DFT results

Formula & Space group & Case & Functional & Result \\
\hline
monoclinic Pt$_5$Ni$_3$Si$_8$ & No. 6 & neutral Vac$_\text{Si}$ (site 7 of 8), 32 atoms per supercell & r2SCAN meta-GGA & average outward displacement of the defect's nearest neighbors 0.012 Å; maximum host-atom displacement 0.120 Å \\
rhombohedral V$_2$Ru$_3$Ge$_2$ & No. 160 & - & GGA-PBEsol & bulk modulus K 231 GPa \\